DFT results

## Hf8AuMg15O32 (space group P1)
r²SCAN results
formation energy per atom: -3.1 eV per atom

## ordered Mg0.0625Hg0.5Cd0.4375O (space group C2/m)
HSE06 results
formation energy per atom: -0.8 eV per atom

## TiTaNb (space group Fmm2)
r²SCAN results
formation energy per atom: 0.0 eV per atom

## Al2V (space group I41/amd)
r²SCAN results
formation energy per atom: -0.2 eV per atom

## Pb3B2O6 (space group P-1)
r2SCAN+rVV10 results
formation energy per atom: -1.9 eV per atom

## AgY4Se3 (space group Cmmm)
r²SCAN results
formation energy per atom: -1.6 eV per atom

## Cu3Sc (space group I4/mmm)
r²SCAN results
formation energy per atom: -0.2 eV per atom

## bct Sn (space group I4/mmm)
r²SCAN results
formation energy per atom: 0.2 eV per atom
measured: formation enthalpy = -0.5 kcal/mol, or -0.0217 eV/atom (II)